First-principles data

rhombohedral rubidium gold plutonium chloride (Rb5AuPu6Cl36) (space group R3) / r²SCAN+U (remark: the magnetic order is undecided) / net moment: 0.00 μB per atom
cubic TiBa2GeO6 (space group Fm-3m) / DFT-HSE06 / net moment: 0.00 μB per atom
tetragonal lithium titanium oxide (LiTiO2) (space group I41/amd) / DFT-r2SCAN / net moment: 0.00 μB per atom
Li2BeGeS4 (space group Pmn21) / HSEsol / net moment: 0.00 μB per atom
cubic titanium nickel platinum germanide (Ti8NiPt8Ge8) (space group F-43m) / DFT-r2SCAN / net moment: 0.00 μB per atom
monoclinic hafnium zirconium bromide (HfZrBr8) (space group P2) / DFT-r2SCAN / net moment: 0.00 μB per atom
tetragonal barium zinc oxide (Ba4Zn2O) (space group P4/nmm) / DFT-PBEsol / net moment: 0.00 μB per atom
monoclinic Ge2MoO6 (space group C2/m) / r²SCAN+rVV10 / net moment: 0.00 μB per atom
Be4BO4N (space group R3m) / HSEsol / net moment: 0.00 μB per atom
orthorhombic InCuSeS (space group I212121) / DFT-r2SCAN / net moment: 0.00 μB per atom
orthorhombic molybdenum phosphide (Mo2P) (space group Pnnm) / DFT-r2SCAN / net moment: 0.00 μB per atom
tetragonal Y-Pt-Cu compound YPt8Cu4 (space group I4/mmm) / DFT-r2SCAN / net moment: 0.00 μB per atom